First-principles data

step from cyclo[C(CH₂CH₂)CHCHCHCH]* and O* (initial state) to cyclo[C(CH₂CH)CHCHCHCH]* and OH* (final state) on the Ir(100) facet | harmonic transition-state theory on optB88-vdW//rev-vdW-DF2 (remark: the same calculation in rev-vdW-DF2 missed its lab check on barriers; a lower minimum lies just before the saddle) | log10 of the forward rate constant in s⁻¹ (200 °C, per site at unit coverages): 5.9 | log10 of the forward rate constant in s⁻¹ (300 °C, per site at unit coverages): 7.1 | log10 of the forward rate constant in s⁻¹ (400 °C, per site at unit coverages): 7.9
amorphous In-Ga-Zn oxide (In:Ga:Zn = 1:3:2), In atom (with a share of the trapped electrons; neighbours O at 2.08, 2.16, 2.24 and 2.35 Å; nearest metal Ga at 2.70 Å; 2.13 Å from the defect) at an O vacancy with one H 3.8 Å away (charge -1; as H on metal; the missing O was bonded to 3 Ga; the metals nearest to the vacant site are Ga at 1.4 Å, In at 2.1 Å, Zn at 2.4 Å, Ga at 3.3 Å and Ga at 3.4 Å) | HSE06 on r2SCAN geometries (remark: such values missed their lab check, which had only other elements; a learned potential made the glass; metals trap two of the electrons, and in HSE06 such forms are almost never as stable as charge +1) | quadrupole coupling C_Q of ¹¹⁵In: -277 MHz | field-gradient asymmetry η: 0.32
MoSi₂ (space group #139), Cl trapped at a vacancy of Si | r²SCAN (remark: not checked against measurements) | log10 of the vacancies per host atom needed to trap half of the Cl (100 °C): -93.7 | log10 of the vacancies per host atom needed to trap half of the Cl (400 °C): -51.8 | log10 of the vacancies per host atom needed to trap half of the Cl (800 °C): -32.3
HfH(NH₂)Cl₂* → HfHCl₂* + NH₂* on Hf/N-terminated HfN(100) | optB88-vdW//rev-vdW-DF2 (remark: the same calculation in rev-vdW-DF2 missed its lab check) | activation barrier from the adsorbed reactant: 1.53 eV
SnO2 (space group P42/mnm), rutile-type structure, in tension along [100], other stresses relaxed | RPBE | true tensile stress (at 15% tensile strain): 14.9 GPa | true tensile stress (at 17.5% tensile strain): 16.4 GPa | true tensile stress (at 20% tensile strain): 17.5 GPa | true tensile stress (at 22.5% tensile strain): 18.0 GPa
Si(100)-(2×1), with one H on each dimer atom, band of the antisymmetric Mo-N stretch of N bonded to C and Mo (mixed with the C-N stretch of N bonded to C and Mo; rock of CH3 bonded to C; one mode per cell) at the reacting site after the step Si-H* + Mo(NtBu)2(NMe2)2 → Si-Mo(NtBu)2(NMe2)* + HNMe2, 1.2 nm² cell | r2SCAN+rVV10 (remark: the product may have lower forms) | harmonic wavenumber: 1134 cm-1
gas-phase reaction MoH2Cp2 + Si(CH3)(OSiH3)3 → MoH2(CH3)Cp + Si(OSiH3)3(cyclo[CHCHCHCHCH]), second reactant: a molecular model of a methyl; surface modeled: a low-k organosilicate | transition-state theory with Eckart tunneling on r2SCAN-D4//ωB97X-D3(BJ) (remark: not checked against measurements) | log10 of the rate constant in cm³ molecule⁻¹ s⁻¹ (100 °C, high-pressure limit): -61.6 | log10 of the rate constant in cm³ molecule⁻¹ s⁻¹ (200 °C, high-pressure limit): -52.1 | log10 of the rate constant in cm³ molecule⁻¹ s⁻¹ (300 °C, high-pressure limit): -45.9 | log10 of the rate constant in cm³ molecule⁻¹ s⁻¹ (400 °C, high-pressure limit): -41.5
amorphous Ga-Zn oxide (Ga:Zn = 2:1), Ga atom (neighbours O at 1.79, 1.84, 1.88 and 1.90 Å; nearest metal Zn at 2.89 Å; 2.29 Å from the defect) at interstitial H (charge +1; as a hydroxyl; nearest metals Ga at 2.3 Å, Zn at 2.4 Å, Ga at 2.5 Å, Ga at 2.5 Å and Zn at 2.6 Å) | HSE06 on r2SCAN geometries (remark: such values missed their lab check; a learned potential made the glass; the sign means little, as η is near 1) | quadrupole coupling C_Q of ⁷¹Ga: 16.6 MHz | field-gradient asymmetry η: 0.91
InGaZnO₄ in a low-density amorphous state at 5.24 g/cm³, O atom (neighbours Ga at 1.84 Å (which has 4 O), Zn at 2.05 Å (5 O), In at 2.07 Å (3 O); 3.35 Å from the defect) at an O vacancy with one H 2.5 Å away (charge 0; as H on metal; the missing O was bonded to 1 In, 1 Ga and 1 Zn; the metals nearest to the vacant site are In at 2.0 Å, Zn at 2.2 Å, In at 2.6 Å, Ga at 3.1 Å and Zn at 3.1 Å) | r²SCAN (remark: not checked against measurements; a learned potential made the glass; this form is never the stable one in HSE06) | isotropic ¹⁷O hyperfine coupling: -37.0 MHz | principal ¹⁷O hyperfine value (smallest in size): -27.6 MHz | principal ¹⁷O hyperfine value (middle in size): -28.1 MHz | principal ¹⁷O hyperfine value (largest in size): -55.4 MHz
layered hexagonal (held flat) AlN with Mg on 16.7% of the cation sites and Ti on 16.7% of the cation sites, clamped to the wurtzite phase's (0001) plane at -2% biaxial strain, one quasi-random Al32Mg8Ti8N48 cell | r2SCAN+rVV10 | effective coordination number of N: 3.4 | mean bond length of N: 1.824 Å
m-ZrO₂, nitrogen incorporated on the oxygen sublattice, O site in a shell of 3 Zr, mean radius 2.09 Å, charge states +2 and +1 with net moments of 1 μB and 0 μB respectively, the +1 state being metastable | HISS + one-dimensional multiphonon theory with HSE06 coupling (remark: it has rearranged away from the named sites; one charge is never the lowest (negative U); the host also self-traps holes; from an extrapolated curve; such values missed their lab check badly, and real capture can be far faster) | direct multiphonon capture cross-section at 300 K (hole capture at charge +1): 1.7e-21 cm²
a-InZnO (In:Zn = 1:2), O atom (bonded to 2 In and 3 Zn at 2.08 to 2.29 Å), defect-free, melt-quenched sample 7 | r²SCAN (remark: such values missed their lab check; a learned potential made the glass) | quadrupole coupling C_Q of ¹⁷O: -2.58 MHz | field-gradient asymmetry η: 0.69
Si₂H₆* dissociation to 2 SiH₃* on Mo(321) pre-covered with 6.3 Br atoms/nm², 1.11 nm² surface supercell | harmonic transition-state theory on r2SCAN+rVV10//rev-vdW-DF2 (remark: the same calculation in rev-vdW-DF2 missed its lab check on clean surfaces' barriers; the layer rearranges into a higher form than its reference, and a lower one may exist; the barrier may be far too high, as the path may not begin at the reactant's lowest pose; only an estimate, as no saddle converged) | log10 of the backward rate constant in s⁻¹ (300 °C, per site at unit coverages): -15.4
prereaction complex for the ligand exchange SiH₂F₂(g) + BH₃(g) → SiH₃F(g) + BH₂F(g), singlet state | ωB97X-D3(BJ) | entropy at 298 K and 1 bar relative to the separated reactants: -142.8 J/(mol K) | Si-B distance (additional bond between the two reactants): 1.95 Å | Si-B Mayer bond order (additional bond between the two reactants): 0.61 | Si-H distance (additional bond between the two reactants): 1.93 Å | Si-H Mayer bond order (additional bond between the two reactants): 0.27 | H-B distance (additional bond between the two reactants): 1.25 Å
gas-phase dissociation ScCl2(NHtBu) → ScCl2 + NHtBu | ωB97M-V//ωB97X-D3(BJ) (remark: not checked against measurements; unsure, as CCSD(T) disagrees) | bond dissociation energy at 0 K: 4.13 eV
one F atom on free-standing monolayer 1H-MoS2 with two S vacancies, one in each face and as close as they can be | r2SCAN+rVV10 (remark: bonds of the sheet break open; only between two bound sites, not for getting free; leaving the opening costs more) | zero-point correction to the barrier to pass through the sheet from where it lands: -0.01 eV
bare Ta(110), surface Ta atom (bonded to H and 10 Ta; level with the adsorbate-free surface's top heavy atom) beside reacted SiH2I2 (split into SiH (on Ta), H (on Ta) and 2 × I (on Ta)), coverage 0.81 per nm² | r2SCAN ΔSCF on r2SCAN+rVV10 geometries (remark: its lab check passed, but had no case like this; other products may be lower) | core-level Ta 4f7/2 binding energy (from the Fermi level, calibrated to one measured line): 21.89 eV | core-level Ta 4f7/2 binding-energy shift (relative to the substrate's own line): 0.32 eV | initial-state part of the Ta 4f7/2 shift (relative to the substrate's own line): 0.42 eV | final-state (screening) part of the Ta 4f7/2 shift (relative to the substrate's own line): -0.10 eV
reaction AlH2(iPr-amd)* → AlH2* + iPr-amd* on Al/Cu-terminated θ-CuAl2(101), iPr-amd: N,N'-diisopropylacetamidinate | optB88-vdW//rev-vdW-DF2 (remark: this method puts whole depositions too far uphill) | reaction energy (each species adsorbed separately): 0.19 eV
ZrB₂ (space group #191), added Fe atom, having replaced one B by kick-out, that B pushed off its site | RPBE on r2SCAN geometries | magnetic moment of Fe: 0.67 μB
(1̄11)-oriented monoclinic HfO₂ with a bare surface, band of the Hf-O stretch of O bonded to Hf and Mo (mixed with the Mo-O stretch of O bonded to three Hf and Mo; Hf-O stretch of O bonded to two Hf and Mo; one mode per cell) at the reacting site after the step MoO2Cl2 → MoO2Cl* + Cl*, 1.3 nm² supercell | GGA-PBEsol (remark: not checked against measurements; the product may have lower forms) | infrared intensity (per cell, field normal to the surface): 25 km/mol
SiC (space group P63mc), B on Si's site at the threading edge (a-type) dislocation, 4H polytype, Burgers vector 1/3⟨11-20⟩, line along [0001], glide plane (1-100), lowest core structure found, one defect per 10.1 Å of line | HSE06 on r2SCAN geometries (remark: the same calculation in r2SCAN missed its lab check in Si; the core shifts or is rebuilt, so it depends on the defects' spacing; may not be converged with the cell's size; a better reconstructed core would probably bind less) | binding energy to the dislocation (positive if they attract, Fermi level 0.97 eV above the valence band): 2.78 eV | binding energy to the dislocation (positive if they attract, Fermi level 1.89 eV above the valence band): 2.39 eV
the aqueous cleavage of the Zn-O bond of Zn(OH)(H2O)2-OIn(OH)2(H2O) (a cluster model of an oxide of In, Ga, Zn or Sn, such as IGZO or ITO) by HF, 3 further explicit waters, etchant at 1 mol/L, a path on which the metal first binds the new group | ωB97M-V/SMD//B3LYP-D4 (remark: this method missed its lab check; the change with temperature is unreliable; the metal has fewer neighbors than in many solids, so may react far more easily than its film; the metal may hold too few waters; ωB97M-V's barriers on metals are below measured ones; forms with a further bridge, which can be much lower, were left out) | Gibbs energy barrier at 80 °C (largest rise from the reactants or any minimum reached first): 36.4 kJ/mol
bare RuAl(110) surface, ordered monolayer of the carboxylic acid C7H6O2 (R-COOH → RCOO* + ½ H2, R = phenyl), 3.19 × 10¹⁴ molecules/cm², 2 per cell | BEEF-vdW on rev-vdW-DF2 geometries (remark: this kind of calculation missed its lab check; r2SCAN+rVV10's magnetism here may be an artefact; such changes were mostly too negative; a carboxylate has bent over, and binds through its carbon too; a ring has leant over, and binds through its carbons) | change in work function on coating: -1.01 eV
CH₃CH₂CH₃* → CH₃CHCH₃* + H* step on a η2-CuAl(001) slab with Al/Cu termination, Miller indices referred to axes b < c < a | harmonic transition-state theory on RPBE//rev-vdW-DF2 | log10 of the backward rate constant in s⁻¹ (300 °C, per site at unit coverages): 1.6 | log10 of the reaction probability per collision from the gas (300 °C): -17.1